Calculated properties

compound & space group & case & method & remark & result \\
\hline
TiReSi & - & (10$\bar{1}$0)-oriented film, about 8 Å thick (on the ordered crystal's own axes), with Co for the outermost Re & PBEsol & doubtful & near-Fermi-level density of states (DOS, window half-width ≈ 0.2 eV) 0.335 states/eV per atom \\
Bi2Sb2Se3Te3 & Pm & - & PBE+D3(BJ) & - & volume per atom 29.9 Å^3/atom \\
ordered Mg$_{0.5}$Zn$_{0.5}$O & P3m1 & - & PBEsol & - & volume per atom 11.8 Å^3/atom \\
Ta2AsP & Imm2 & (010) surface, 3.4 Å film & PBE & - & mean distance to the closest neighbouring atom 2.465 Å; separation of the film's two opposite outermost atomic planes 4.820 Å; minimum interatomic distance 2.427 Å \\
ordered Hf$_{0.5}$Ti$_{0.5}$S$_2$ & P2/m & 2D sheet, 2 layers & PBE+D3(BJ) & doubtful & electron effective mass 0.47 m_e \\
TiSSe & P$\bar{3}$m1 & - & PBE+D3(BJ) & - & unit-cell parameter a 3.412 Å; cell parameter along the c axis 11.40 Å \\
NbWAl$_6$ & P4/mmm & Zn substitutional on Al (Zn$_\text{Al}$) (next to 8 Al and 4 W), 4.17% Zn & r2SCAN & - & unit-cell parameter a 3.814 Å; cell parameter along the c axis 8.400 Å; mean dopant-site bond length (CN = 12) 2.789 Å; volume change per atom -0.268 % \\
Cs2PtH3F3 & Fmm2 & (110) surface, 6.2 Å film & HSE06 & - & ionization energy 6.26 eV \\